Computed values

4H-carborundum, boron at an interstitial site
functional: G0W0@r²SCAN + r²SCAN relaxation energies
remark: a lower state may be missing; the host's gap may be too narrow; not converged with the cell's size; not checked against measurements
trap level Et − Ev (+2/+1): 1.54 eV

ordered Ge0.25Si0.75 [P-4m2, No. 115], rhodium substituting for germanium, alloy with ordered site occupancies
functional: HSE
remark: less sure for a partly filled d or f shell; this method missed its lab check
trap level Et − Ev (+1/0): 0.43 eV
trap depth Ec − Et (+1/0): 0.50 eV
trap level Et − Ev (0/-1): 0.72 eV
trap depth Ec − Et (0/-1): 0.21 eV

diamond cubic elemental silicon [Fd-3m, No. 227], nickel at an interstitial site
functional: DD-RSH-CAM
remark: a lower state may be missing; less sure for a partly filled d or f shell; this method missed its lab check
trap level Et − Ev (+1/0): 0.97 eV
trap depth Ec − Et (+1/0): 0.12 eV

Te-site vacancy in a freestanding two-dimensional GaTe monolayer
functional: dielectric-dependent range-separated hybrid r²SCAN
remark: such values missed their lab check
trap level Et − Ev (+2/+1): 0.37 eV
trap depth Ec − Et (+2/+1): 2.47 eV
(+2/+1) charge transition level relative to the vacuum level: -5.72 eV
trap level Et − Ev (+1/0): 0.56 eV
trap depth Ec − Et (+1/0): 2.27 eV
(+1/0) charge transition level relative to the vacuum level: -5.52 eV